Computed values

KCo3Se6 (space group Cm); DFT-r2SCAN; formation energy -0.50 eV atom⁻¹
NiFe2O4 (space group Ima2); r2SCAN+U; formation energy -1.48 eV atom⁻¹ [expt.: NiFe2O4 (Fd-3m): formation enthalpy = -1081.1 kJ/mol]
Au3Cd (space group Pm-3m); DFT-r2SCAN; formation energy -0.15 eV atom⁻¹
NaN3 (space group R-3m); DFT-HSE06; formation energy -0.01 eV atom⁻¹ [expt.: formation enthalpy = 21.7 kJ/mol (298.15 K)]
CaAu2Ga2 (space group I4/mmm); DFT-r2SCAN; formation energy -0.57 eV atom⁻¹
Dy2O2ICl (space group Cmcm); DFT-PBE; formation energy -2.92 eV atom⁻¹
Y4Zr3O12 (space group P-1); DFT-PBEsol; formation energy -3.62 eV atom⁻¹
wurtzite-derived Zn2PN3; DFT-PBE; formation energy -0.35 eV atom⁻¹
K3LuV2O8 (space group P-3m1); DFT-PBE; formation energy -2.58 eV atom⁻¹
CrF2 (space group I4/mmm); DFT-r2SCAN; formation energy -2.52 eV atom⁻¹ [expt.: CrF2 (P21/c): formation enthalpy = -757 kJ/mol, or -2.62 eV/atom (298 K)]
HfNiIr2 (space group P4/mmm); DFT-r2SCAN; formation energy -0.72 eV atom⁻¹
CaO·H2O (space group Pmmn); DFT-PBE; formation energy -1.76 eV atom⁻¹ [expt.: Ca(OH)2 (trigonal, P-3m1): formation enthalpy = -2.04 eV/atom]
Li3CuSiSe4 (space group P-43m); DFT-HSE06; formation energy -0.73 eV atom⁻¹
La2TeI4 (space group P21/m); r2SCAN+D4; formation energy -1.78 eV atom⁻¹
Pb2CdF6 (space group P-62m); DFT-r2SCAN; formation energy -2.52 eV atom⁻¹
NaBa2ReH6 (space group Fm-3m); DFT-r2SCAN; formation energy -0.44 eV atom⁻¹
Ti7Nb9 (space group P-43m); DFT-r2SCAN; formation energy 0.03 eV atom⁻¹
BaPaNbO6 (space group P6_322); DFT-r2SCAN; formation energy -3.42 eV atom⁻¹
LiBe(SO4)F (space group P21/m); DFT-HSE06; formation energy -2.17 eV atom⁻¹
Cu2(AsO4)Cl (space group P2_1/m); DFT-r2SCAN; formation energy -0.98 eV atom⁻¹
MnTcBr6 (space group R-3); r2SCAN+U; formation energy -0.79 eV atom⁻¹
BaTe (space group Pm-3m); DFT-r2SCAN; formation energy -1.95 eV atom⁻¹ [expt.: BaTe (Fm-3m): formation enthalpy = -64.4 kcal/mol (298 K)]
FrCaI3 (space group Pnma); r2SCAN+rVV10; formation energy -1.82 eV atom⁻¹
Fe4O4(P2O7) (space group C2); DFT-PBE; formation energy -1.62 eV atom⁻¹
LuPtGe (space group P-62m); DFT-r2SCAN; formation energy -1.10 eV atom⁻¹
Ni2VGa (space group Fm-3m); DFT-PBE; formation energy -0.28 eV atom⁻¹
KHF2 (space group C2); DFT-r2SCAN; formation energy -2.42 eV atom⁻¹ [expt.: KHF2 (α, I4/mcm): formation enthalpy = -221.72 kcal/mol (298 K)]
CaIn2Sb2 (space group P6_3/mmc); r2SCAN+rVV10; formation energy -0.57 eV atom⁻¹
half-Heusler ThRhSb; DFT-PBE; formation energy -1.04 eV atom⁻¹
LuWO2 (space group Fm-3m); DFT-r2SCAN; formation energy -1.00 eV atom⁻¹
TlTaF6 (space group R-3); DFT-HSE06; formation energy -3.11 eV atom⁻¹
K3Ru4P5 (space group P2_1/m); r2SCAN+rVV10; formation energy -0.63 eV atom⁻¹